DFT results

SevenNet-0 (machine-learned potential) predicts that Zr₂Ag₂Ga₃Sn (Fmmm) (remark: doubtful: it relaxed to a cell whose proportions differ from the given one's by over 8%) has a volume of 19.0 Å³ per atom.